Calculations on LaBiAl2O6 (I4mm) with DFT-r2SCAN (remark: doubtful: the cell and its end members may not have kept one structure) yield an energy of mixing from BiAlO3 and LaAlO3 in the P4mm structure of 11.25 meV/atom.